Task: estimate the r2SCAN+rVV10 result for NH4F·NH3 [Pca2_1, orthorhombic].
Answer: mean force-constant self-term for N 856 N/m, mean force-constant self-term for H 248 N/m and mean force-constant self-term for F 58 N/m

Task: estimate the r2SCAN+rVV10 result for RbMgI3 [Pnma, orthorhombic].
Answer: mean force-constant self-term for Rb 25 N/m, mean force-constant self-term for Mg 53 N/m and mean force-constant self-term for I 46 N/m

Q: What does r²SCAN give for Heusler Ni2NbGa [Fm-3m]?
A: The mean force-constant self-term for Ni is 63 N/m, the mean force-constant self-term for Nb is 189 N/m and the mean force-constant self-term for Ga is 131 N/m.

Task: estimate the r²SCAN result for Sr2CaPtO6 [P2_1/c, monoclinic].
Answer: mean force-constant self-term for Sr 86 N/m, mean force-constant self-term for Ca 165 N/m, mean force-constant self-term for Pt 763 N/m and mean force-constant self-term for O 168 N/m

Task: estimate the r2SCAN+rVV10 result for AuAlTe2 [Ibam, orthorhombic].
Answer: mean force-constant self-term for Au 83 N/m, mean force-constant self-term for Al 132 N/m and mean force-constant self-term for Te 129 N/m

Q: What does r²SCAN give for Cu2MnSiS4 [Pmn21]?
A: The mean force-constant self-term for Cu is 65 N/m, the mean force-constant self-term for Mn is 103 N/m, the mean force-constant self-term for Si is 281 N/m and the mean force-constant self-term for S is 170 N/m.

Q: What does r²SCAN give for Cu2MgSnSe4 [I-4, tetragonal]?
A: The mean force-constant self-term for Cu is 58 N/m, the mean force-constant self-term for Mg is 96 N/m, the mean force-constant self-term for Sn is 171 N/m and the mean force-constant self-term for Se is 123 N/m.

Task: estimate the r²SCAN result for VMnAs [P4/nmm, tetragonal].
Answer: mean force-constant self-term for V 201 N/m, mean force-constant self-term for Mn 85 N/m and mean force-constant self-term for As 179 N/m

Task: estimate the r²SCAN result for karrooite (MgTi2O5) [Cmcm, orthorhombic].
Answer: mean force-constant self-term for Mg 173 N/m, mean force-constant self-term for Ti 376 N/m and mean force-constant self-term for O 226 N/m

Task: estimate the r²SCAN result for Ca2(Se2O5)(SeO3) [P-1, triclinic].
Answer: mean force-constant self-term for Ca 117 N/m, mean force-constant self-term for Se 551 N/m and mean force-constant self-term for O 226 N/m

Task: estimate the r2SCAN+rVV10 result for AlGeS [R-3m].
Answer: mean force-constant self-term for Al 158 N/m, mean force-constant self-term for Ge 230 N/m and mean force-constant self-term for S 124 N/m

Task: estimate the r2SCAN+rVV10 result for Ba2Mg2P3 [C2/m, monoclinic].
Answer: mean force-constant self-term for Ba 70 N/m, mean force-constant self-term for Mg 89 N/m and mean force-constant self-term for P 102 N/m

Task: estimate the r²SCAN result for CuRuF6 [P-1, triclinic].
Answer: mean force-constant self-term for Cu 197 N/m, mean force-constant self-term for Ru 675 N/m and mean force-constant self-term for F 144 N/m

Q: What does r²SCAN give for NiRhAs [P4/nmm, tetragonal]?
A: The mean force-constant self-term for Ni is 158 N/m, the mean force-constant self-term for Rh is 129 N/m and the mean force-constant self-term for As is 202 N/m.

Task: estimate the r2SCAN+rVV10 result for C10H14MnN8O2 [P-1, triclinic].
Answer: mean force-constant self-term for Mn 126 N/m, mean force-constant self-term for C 899 N/m, mean force-constant self-term for O 432 N/m, mean force-constant self-term for N 659 N/m and mean force-constant self-term for H 228 N/m

Q: What does r2SCAN+rVV10 give for YTeO3(NO3) [Cmce, orthorhombic]?
A: The mean force-constant self-term for Y is 223 N/m, the mean force-constant self-term for N is 934 N/m, the mean force-constant self-term for Te is 466 N/m and the mean force-constant self-term for O is 303 N/m.

Task: estimate the r2SCAN+rVV10 result for alpha-SeO2.
Answer: mean force-constant self-term for Se 482 N/m and mean force-constant self-term for O 242 N/m

Q: What does r²SCAN give for FeCo6Al5 [Cmmm]?
A: The mean force-constant self-term for Fe is 194 N/m, the mean force-constant self-term for Co is 187 N/m and the mean force-constant self-term for Al is 179 N/m.

Task: estimate the r²SCAN result for CaCu6O8 [Fm-3m, cubic].
Answer: mean force-constant self-term for Ca 201 N/m, mean force-constant self-term for Cu 262 N/m and mean force-constant self-term for O 198 N/m

Task: estimate the r2SCAN+rVV10 result for LaSeCl [Pnma, orthorhombic].
Answer: mean force-constant self-term for La 106 N/m, mean force-constant self-term for Se 80 N/m and mean force-constant self-term for Cl 84 N/m

Task: estimate the r²SCAN result for Heusler Co2MnGa [Fm-3m].
Answer: mean force-constant self-term for Co 172 N/m, mean force-constant self-term for Mn 189 N/m and mean force-constant self-term for Ga 173 N/m

Q: What does r2SCAN+rVV10 give for K3Y2ScS6 [C2/m]?
A: The mean force-constant self-term for K is 43 N/m, the mean force-constant self-term for Y is 143 N/m, the mean force-constant self-term for Sc is 118 N/m and the mean force-constant self-term for S is 101 N/m.

Task: estimate the r²SCAN result for NaEuCu2F8 [I422, tetragonal].
Answer: mean force-constant self-term for Na 46 N/m, mean force-constant self-term for Eu 253 N/m, mean force-constant self-term for Cu 261 N/m and mean force-constant self-term for F 111 N/m

Task: estimate the r²SCAN result for Mg6CrS8 [Fm-3m, cubic].
Answer: mean force-constant self-term for Mg 72 N/m, mean force-constant self-term for Cr 78 N/m and mean force-constant self-term for S 106 N/m